Computed values

Q: What does SevenNet-l3i5 (machine-learned potential) give for IrCo₃Ru (R3m)?
A: The shear modulus (Hill average) is 92.53 GPa, the Young's modulus (Hill average) is 245.7 GPa, the elastic constant C11 is 454.2 GPa, the elastic constant C12 is 236.2 GPa, the elastic constant C13 is 95.08 GPa and the elastic constant C33 is 407.9 GPa.

Q: What does HSE06+D3(BJ) give for TaSn₃S₂Se₆ (P3m1) (at 4.5 GPa)?
A: The calculated band gap is 0.00 eV.

Q: What does HSE06+D3(BJ) give for HfTaNb₂S₈ (C2/m)?
A: The calculated band gap is 0.00 eV.

Task: estimate the GW (G0W0@r²SCAN) result for HgSiCl₆ (R-3).
Answer: calculated band gap 3.29 eV